{"formula": "tetragonal Mg₂CaEuLa₂", "sg": "#139", "xc": "DFT-PBEsol", "elastic modulus C13 [GPa]": 22.41, "elastic modulus C33 [GPa]": 29.87, "elastic modulus C44 [GPa]": 27.25, "largest single-site spin moment (m_max) [Bohr magnetons]": 6.957, "νH": 0.252, "aggregate compressional wave velocity VP [km/s]": 3.284}
{"formula": "tetragonal RhIrW₂", "sg": "#123", "xc": "DFT-PBEsol", "elastic modulus C13 [GPa]": 225.1, "elastic modulus C33 [GPa]": 580.8, "elastic modulus C44 [GPa]": 227.3, "direction-averaged Drude plasma frequency [eV]": 7.007, "in-plane Drude plasma frequency [eV]": 7.448, "unscreened plasma frequency along c [eV]": 6.031}
{"formula": "tetragonal AlSc₄N₅", "sg": "#87", "xc": "DFT (r2SCAN)", "elastic modulus C13 [GPa]": 121.0, "elastic modulus C33 [GPa]": 400.0, "elastic modulus C44 [GPa]": 184.8, "νH": 0.200, "aggregate compressional wave velocity VP [km/s]": 10.17, "polycrystalline transverse sound velocity [km/s]": 6.227}
{"formula": "tetragonal ScBa₂O₃F", "sg": "#129", "xc": "DFT-PBEsol", "elastic modulus C13 [GPa]": 61.28, "elastic modulus C33 [GPa]": 135.9, "elastic modulus C44 [GPa]": 33.37, "νH": 0.299, "aggregate compressional wave velocity VP [km/s]": 5.173, "polycrystalline transverse sound velocity [km/s]": 2.770}
{"formula": "rhombohedral InAuPtBa", "sg": "#160", "xc": "DFT-PBEsol", "elastic modulus C13 [GPa]": 30.24, "elastic modulus C33 [GPa]": 73.15, "elastic modulus C44 [GPa]": 18.31, "direction-averaged Drude plasma frequency [eV]": 5.010, "in-plane Drude plasma frequency [eV]": 5.800, "unscreened plasma frequency along c [eV]": 2.830}
{"formula": "trigonal Zn₃Cd₂HgTe₆", "sg": "#156", "xc": "HISS+SOC", "elastic modulus C13 [GPa]": 29.20, "elastic modulus C33 [GPa]": 87.85, "elastic modulus C44 [GPa]": 17.62, "νH": 0.311, "aggregate compressional wave velocity VP [km/s]": 3.480, "polycrystalline transverse sound velocity [km/s]": 1.822}
{"formula": "tetragonal CuIr₂W", "sg": "#139", "xc": "DFT-PBEsol", "elastic modulus C13 [GPa]": 272.5, "elastic modulus C33 [GPa]": 475.1, "elastic modulus C44 [GPa]": 165.4, "νH": 0.318, "aggregate compressional wave velocity VP [km/s]": 5.165, "polycrystalline transverse sound velocity [km/s]": 2.671}
{"formula": "BeAg2SnSe4", "sg": "I-4", "xc": "DFT-PBEsol", "elastic modulus C13 [GPa]": 51.29, "elastic modulus C33 [GPa]": 70.74, "elastic modulus C44 [GPa]": 23.40, "νH": 0.359, "aggregate compressional wave velocity VP [km/s]": 3.843, "polycrystalline transverse sound velocity [km/s]": 1.804}
{"formula": "Mg3ZnSeTe3", "sg": "R3m", "xc": "DFT-PBEsol", "elastic modulus C13 [GPa]": 27.47, "elastic modulus C33 [GPa]": 70.53, "elastic modulus C44 [GPa]": 11.58, "νH": 0.344, "aggregate compressional wave velocity VP [km/s]": 3.822, "polycrystalline transverse sound velocity [km/s]": 1.865}
{"formula": "tetragonal AuPd₂Hf", "sg": "#139", "xc": "DFT-PBEsol", "elastic modulus C13 [GPa]": 153.2, "elastic modulus C33 [GPa]": 285.0, "elastic modulus C44 [GPa]": 99.63, "νH": 0.319, "aggregate compressional wave velocity VP [km/s]": 4.484, "polycrystalline transverse sound velocity [km/s]": 2.310}
{"formula": "hexagonal Al₂AgTi", "sg": "#187", "xc": "DFT-PBEsol", "elastic modulus C13 [GPa]": 71.09, "elastic modulus C33 [GPa]": 231.5, "elastic modulus C44 [GPa]": 70.51, "νH": 0.263, "aggregate compressional wave velocity VP [km/s]": 6.088, "polycrystalline transverse sound velocity [km/s]": 3.453}
{"formula": "rhombohedral ZnTi₂N", "sg": "#166", "xc": "DFT-PBEsol", "elastic modulus C13 [GPa]": 102.2, "elastic modulus C33 [GPa]": 245.8, "elastic modulus C44 [GPa]": 69.74, "direction-averaged Drude plasma frequency [eV]": 3.918, "in-plane Drude plasma frequency [eV]": 4.001, "unscreened plasma frequency along c [eV]": 3.748}